1. gaseous Ag(O2CH), name: (formato)silver: ωB97X-D3(BJ) Hirshfeld charge on Ag 0.52 e, Hirshfeld charge on the formato ligand -0.52 e
2. gaseous Ag(OH)⁻, doublet, anion of: hydroxosilver: ωB97X-D3(BJ) Hirshfeld charge on Ag -0.44 e, q_Hirshfeld(OH) -0.56 e, unpaired spin population on silver from Hirshfeld analysis 0.91, Hirshfeld spin population of the OH ligand 0.09